{"formula": "Si impurity in the coherent twin boundary (Σ3 [1-10](111) symmetric tilt) of FCC Rh", "case": "substituting for Rh, 3.2 solute atoms per nm²", "xc": "r2SCAN + Landauer transport", "remark": "this method missed its lab check on pure metals' clean boundaries; may not be converged", "change in specific resistance relative to the clean grain boundary [fΩ m²]": 0.233, "ASR (area-specific resistance) [fΩ m²]": 0.307, "mean electron reflectivity [%]": 40.4, "Landauer conductance divided by cross-sectional area [×10¹⁵ S/m²]": 1.317}
{"formula": "a-InGaZnO4 at a low density of 4.75 g/cm³", "case": "O atom (bonded to 2 In and 1 Ga; 1.81 Å from the defect) at interstitial H (charge +1; as a hydroxyl; nearest metals Ga at 2.4 Å, Ga at 2.6 Å, Zn at 2.7 Å, Zn at 2.9 Å and In at 3.2 Å)", "xc": "LAK on r2SCAN geometries", "remark": "such values missed their lab check; a learned potential made the glass; the sign means little, as η is near 1", "¹⁷O quadrupolar coupling constant C_Q [MHz]": 2.41}
{"formula": "amorphous InGaZnO_x (In/Ga/Zn molar ratio 3/1/1)", "case": "In atom (bonded to 5 O at 2.09 to 2.30 Å), defect-free, quenched sample 4", "xc": "r2SCAN meta-GGA", "remark": "such values missed their lab check, which had only other elements; a learned potential made the glass", "¹¹⁵In C_Q [MHz]": -163, "asymmetry parameter η of the electric field gradient tensor": 0.85}
{"formula": "H-covered Si(110) with one adatom bound to each topmost Si", "case": "etch step (*Si)(*SiH)SiCl2 + HCl(g) → (*SiH)SiCl3 + *SiH (HCl breaking the Si-Si back bond; once the site has reacted with 1 HCl), 1.25 nm² cell", "xc": "HSE06-D3(BJ)//r2SCAN+rVV10 with a CCSD(T) cluster correction", "remark": "r2SCAN+rVV10 missed its lab check on barriers", "Ea (from the adsorbed state) [eV]": 2.01, "ETS (relative to separated reactants) [eV]": 1.79, "reverse barrier height [eV]": 3.72}
{"formula": "reaction InCl2(NH2)(g) + e⁻ → InCl2(g) + NH2⁺(g) + 2e⁻", "xc": "r2SCAN-D4//ωB97X-D3(BJ)", "remark": "not checked against measurements", "0 K thermochemical threshold energy [eV]": 13.77}
{"formula": "SiO adsorbed on Ru/Si-terminated CsCl-type RuSi(110)", "xc": "rev-vdW-DF2", "remark": "a pose that displaces a surface atom is lower", "change in zero-point energy upon adsorption [eV]": 0.04, "adsorbate net charge from Bader charge analysis [e]": 0.20, "ΔΦ (after minus before adsorption) at one adsorbate per 0.97 nm² [eV]": 1.10, "largest harmonic frequency of the adsorbed species [1/cm]": 1164}
{"formula": "amorphous InGaZnO_x (In/Ga/Zn molar ratio 2/1/3)", "case": "Zn atom (neighbours O at 1.89, 1.96 and 1.97 Å; H at 1.74 Å; nearest metal Zn at 2.96 Å; 1.74 Å from the defect) at an O vacancy holding one H (charge +1; as H on metal; the missing O was bonded to 2 In and 2 Zn; nearest metals In at 1.9 Å, Zn at 1.9 Å, In at 2.4 Å, Zn at 2.4 Å and Zn at 3.7 Å)", "xc": "r2SCAN meta-GGA", "remark": "not checked against measurements; a learned potential made the glass; without the cell's charged background, about 0.2 eV higher per unit of positive charge; with the core hole its sign may differ", "initial-state ΔBE(Zn 1s) vs. the Zn mean in the defect-free film [eV]": 0.71, "initial-state contribution to the Zn 1s binding energy shift, referenced to the same atom with no defect present [eV]": 0.59}
{"formula": "substitutional fluorine impurity (F_O) in amorphous In-Ga-Zn-O of composition In:Ga:Zn = 10:1:1", "xc": "DD-PBE0", "remark": "a learned potential made the glass; not checked against measurements", "RMS deviation of the O vacancy filling reaction energy from its site average (source ½F2, q = +2 unfilled and +1 filled, electron chemical potential at the CBM) [eV]": 0.37}
{"formula": "SiH(ads) layer on TiSi(210) (Si-term., b < c < a)", "case": "0.97 nm² cell", "xc": "rev-vdW-DF2", "remark": "not checked against measurements", "mean formation energy per adsorbate at 1.0 per nm², against SiH4(g) and H2(g) [eV]": -0.16, "mean formation energy per adsorbate at 4.1 per nm², against SiH4(g) and H2(g) [eV]": -0.47, "mean formation energy per adsorbate at 6.2 per nm², against SiH4(g) and H2(g) [eV]": -0.47, "mean formation energy per adsorbate at 8.2 per nm², against SiH4(g) and H2(g) [eV]": -0.46, "mean formation energy per adsorbate at 10.3 per nm², against SiH4(g) and H2(g) [eV]": -0.45, "mean formation energy per adsorbate at 12.3 per nm², against SiH4(g) and H2(g) [eV]": -0.40}
{"formula": "reaction cyclo[CH2CH2CH2CHCHCH]* → chd* + H* on N/Ti-terminated TiN(100)", "case": "chd: 1,3-cyclohexadiene", "xc": "RPBE//rev-vdW-DF2", "remark": "not checked against measurements", "reaction energy with each species adsorbed separately [eV]": 1.15}
{"formula": "amorphous Al2O3 with 7.2 OH per nm²", "case": "reaction OctPO3H2 → C8H18O3P* + H* (by O-H scission; OctPO3H2 = octylphosphonic acid), 2.22 nm² cell", "xc": "ωB97M-V//r2SCAN+rVV10", "remark": "r2SCAN+rVV10 missed its lab check on barriers; one patch of a glass that a learned potential made; other bonds change too; the slab has a lower form", "apparent activation energy relative to the separated reactants [eV]": -2.20}
{"formula": "amorphous SiO2 with 4.1 OH per 100 Å² of surface", "case": "bis(tert-butylimido)bis(dimethylamido)molybdenum adsorbed on a full inhibitor layer of (dimethylamino)trimethylsilane (bound by SiMe3(NMe2) + H* → SiC3H9* + C2H7N; 2.8 per nm²), less one molecule per cell,, 1.45 nm² cell", "xc": "transition-state theory on optB88-vdW//r2SCAN+rVV10", "remark": "not checked against measurements; one patch of a glass that a learned potential made; the slab has a lower form; with estimated vibrations", "log10 of the rate constant for non-dissociative desorption in s⁻¹ at 150 °C": 8.5, "log10 of the rate constant for non-dissociative desorption in s⁻¹ at 250 °C": 10.7, "log10 of the rate constant for non-dissociative desorption in s⁻¹ at 350 °C": 12.1}
{"formula": "fluorinated m-HfO2(-111) with 18.3 F/nm²", "case": "reaction Hf* + 4 F* + CF3COOH(g) → Hf vacancy + HfF3(CF3COO)(g) + HF(g) at a top Hf atom (originally bonded to already come out onto the surface, 6.3 Å from its site, and has 6 F), in a rebuilt form of the surface, 1.31 nm² cell", "xc": "RPBE//r2SCAN+rVV10", "remark": "r2SCAN+rVV10 missed its lab check on which materials etch; the surface has many rebuilt forms, and lower ones may exist; the surface is metastable, as it has a lower form", "overall reaction energy, normalized per atom removed [eV]": 1.49}
{"formula": "a vacancy of S in free-standing monolayer 1T-ZrS2", "xc": "r2SCAN+rVV10", "remark": "a shallow level, mostly set by the cell's size; depends on the cell's size; such values missed their lab check", "ε(2+/+) − Ev [eV]": 1.02, "Ec − ε(2+/+) [eV]": 0.51, "(+2/+1) charge transition level relative to the vacuum level [eV]": -5.78, "ε(+/0) − Ev [eV]": 1.34, "Ec − ε(+/0) [eV]": 0.20, "(+1/0) charge transition level relative to the vacuum level [eV]": -5.46}
{"formula": "gallium(III) phosphide", "case": "As atom occupying a P lattice site", "xc": "r2SCAN meta-GGA", "Q_Bader(As), q = 0 [e]": -0.80}
{"formula": "indium zinc oxide (amorphous, 1 In per 1 Zn)", "case": "O atom (bonded to 2 In and 2 Zn; 2.91 Å from the defect) at an O vacancy (charge 0; the missing O was bonded to 2 In and 3 Zn; nearest metals Zn at 1.7 Å, In at 2.0 Å, Zn at 2.2 Å, Zn at 2.6 Å and In at 2.6 Å)", "xc": "r2SCAN meta-GGA", "remark": "not checked against measurements; a learned potential made the glass; with the core hole its sign may differ", "initial-state ΔBE(O 1s) vs. the O mean in the defect-free film [eV]": 0.41, "initial-state contribution to the O 1s binding energy shift, referenced to the same atom with no defect present [eV]": 0.22}